Calculated properties

With HSE, we obtain for Fe on Ga's site in ZnInGaO4 (R3m) (ordered model, charge +1, 4 unpaired electrons) a distance from Fe to O (the nearest O) of 1.85 Å, a stretching force constant between Fe and O (the nearest O) of 8.4 eV/Å², a distance from Fe to O (the 2nd nearest O) of 1.88 Å, a stretching force constant between Fe and O (the 2nd nearest O) of 6.5 eV/Å², a distance from Fe to O (the 3rd to 5th nearest O) of 1.88 Å and a stretching force constant between Fe and O (the 3rd to 5th nearest O) of 7.0 eV/Å². Calculations on a Fe-on-Ga substitution (FeGa) in monoclinic gallia (octahedral Ga site, neutral charge state with 5 unpaired electrons) with HSE yield a distance from Fe to O (the 2 nearest O) of 1.95 Å, a stretching force constant between Fe and O (the 2 nearest O) of 6.3 eV/Å², a distance from Fe to O (the 3rd nearest O) of 1.96 Å, a stretching force constant between Fe and O (the 3rd nearest O) of 5.6 eV/Å², a distance from Fe to O (the 4th nearest O) of 2.06 Å and a stretching force constant between Fe and O (the 4th nearest O) of 3.0 eV/Å².